Simulation summary

Ba1 O2 Sr1 [P4/mmm] by DFT-PBE → lattice parameter a 3.837 angstrom, unit-cell edge length c 5.419 angstrom, crystal density 5.347 g/cm³, ⟨d_NN⟩ 2.710 angstrom, minimum distance between any two atoms 2.710 angstrom
Ba2NaAgCu2O4 [P-1], Pd substituting for Cu (6-fold site), 1 in 6 by DFT-PBE → lattice parameter a 5.528 angstrom, cell length b 6.381 angstrom, unit-cell edge length c 6.888 angstrom, average nearest-neighbor distance at the 2-coordinate dopant site 1.976 angstrom, volumetric strain based on volume per atom 1.040 %
Sn2GeSiO8 [Cmm2] by DFT-PBE → lattice parameter a 6.485 angstrom, cell length b 6.501 angstrom, unit-cell edge length c 6.059 angstrom
RuAl [R-3m] by DFT-PBEsol → lattice parameter a 4.210 angstrom, unit-cell edge length c 5.152 angstrom, crystal density 8.065 g/cm³, ⟨d_NN⟩ 2.576 angstrom, mean separation ⟨d⟩ between aluminum and its 8 closest neighbors 2.578 angstrom [experiment: RuAl (CsCl type (B2), Pm-3m): density = 7.87 g/cm³ (theoretical density)]
SnGe6Si3 [R3m] by DFT-r2SCAN → lattice parameter a 4.022 angstrom, unit-cell edge length c 49.44 angstrom
TiAl3 [C2/m] by DFT-PBEsol → lattice parameter a 9.531 angstrom, cell length b 2.850 angstrom, unit-cell edge length c 9.615 angstrom
Ba2 C1 Li2 S1 [P-6m2] by DFT-r2SCAN → lattice parameter a 4.174 angstrom, unit-cell edge length c 8.724 angstrom
cubic BaZrO3 [Pm-3m], strontium-for-barium substitution (Sr_Ba), 1 out of 8 by DFT-PBEsol → lattice parameter a 4.183 angstrom, average nearest-neighbor distance at the 12-coordinate dopant site 2.931 angstrom, volumetric strain based on volume per atom -0.499 %